First-principles data

crystal	functional	remark	valence offset (film less substrate) [eV]	conduction offset (film less substrate) [eV]
4H SiC(101̄0) on orthorhombic InBr(010)	r2SCAN+rVV10 with HSE06 band edges	-	-0.734	1.10
tetragonal HgCdTe₂(100) [zincblende (110)] on cubic Mg₂GeO₄(110)	r2SCAN+rVV10 with HSE06 band edges	-	3.41	-1.41
orthorhombic YAlO₃(100) on monoclinic InNbO₄(110)	r2SCAN+rVV10 with HSE06 band edges	-	0.00494	2.49
rhombohedral Ca₂PI(101̄4) on tetragonal BaTiO₃(100)	r2SCAN+rVV10 with HSE06 band edges	-	3.08	2.13
monoclinic Nb₂O₅(100) on rhombohedral IrF₃(011̄2)	r2SCAN+rVV10 with HSE06 band edges	-	-2.16	-1.28
tetragonal MgF₂(100) on tetragonal BaZrN₂(001)	r2SCAN+rVV10 with HSE06 band edges	-	-8.57	-0.917
Pnma SrZrO3(101) on Pnma CsPbBr3(010)	r2SCAN+rVV10 with HSE06 band edges	-	-2.45	1.19
Pnma CaTiO3(100) on P21/c Sr2B2O5(001)	r2SCAN+rVV10 with HSE06 band edges	-	0.429	-1.81
monoclinic ZrSe₃(001) on rhombohedral CdCN₂(112̄0)	r2SCAN+rVV10 with HSE06 band edges	-	-0.410	-3.06
tetragonal LaOF(101) on tetragonal AgAlSe₂(101), coincidence cell 2	r2SCAN+rVV10 with HSE06 band edges	-	-1.59	2.49
rhombohedral NaHoS₂(101̄4) on orthorhombic Rb₂PtS₂(001), coincidence cell 3	r2SCAN+rVV10 with HSE06 band edges	4f levels left out	-2.52	-1.82
orthorhombic Sc₂S₃(111) on rhombohedral LaCuO₂(112̄0)	r2SCAN+rVV10 with HSE06 band edges	-	-0.0863	-1.97